First-principles data

Al2O3(0001) (α phase, clean surface), Cl atom (bonded to Al of the surface) of intact adsorbed SnCl4, 0.73 nm⁻² coverage by r2SCAN ΔSCF on r2SCAN+rVV10 geometries (remark: its lab check passed, but had no case like this; partly dissociated, with a bond stretched by over 18%; at best metastable, as a reacted form is lower) → BE(Cl 2p3/2) relative to E_vac of the surface prior to adsorption (single-line experimental calibration) 203.81 eV
reaction Ru(C2H5)Cp(CO)2* → RuCp(CO)2* + C2H5* on Ru(10-15) precovered with 4.1 C2H5 per nm², in-plane cell area 1.69 nm² by harmonic transition-state theory on rev-vdW-DF2 (remark: this method missed its lab check on clean surfaces' barriers; may be too fast, as any rise to the separated fragments isn't counted) → log10 of the forward rate coefficient in s⁻¹ at 200 °C 6.6, log10 of the forward rate coefficient in s⁻¹ at 300 °C 7.8, log10 of the forward rate coefficient in s⁻¹ at 400 °C 8.7